cubic lithium iodide (LiI) (space group Fm-3m), (110) surface, 12.8 Å film | r2SCAN+D3(BJ) | ionisation energy 6.2 eV [observed: LiI (Fm-3m): ionisation energy 7.3 eV (photoemission threshold)]
rhombohedral ScGeSbTe4 (space group R3m), 2D sheet, 1 layer | rSCAN (remark: doubtful) | ionisation energy 5.0 eV
SnSi2Ge3 (space group P3m1), (11-20) surface, 8.1 Å film, hydrogen-capped | PBEsol | ionisation energy 4.5 eV
rhombohedral indium sulfide (In2S3) (space group R-3m), 2D sheet, 2 layers | r2SCAN+D4 | ionisation energy 7.1 eV